1. O vacancy near the interface of amorphous Al2O3 on monolayer MoS2, 4.8 Å into the amorphous Al2O3 from interface 2, at a site bonded to 3 Al: HISS (remark: one site in one model; one charge is only metastable; the same calculation in HSE06 missed its lab check) thermodynamic charge transition level ε(+1/0) relative to the valence band maximum of monolayer MoS2 3.43 eV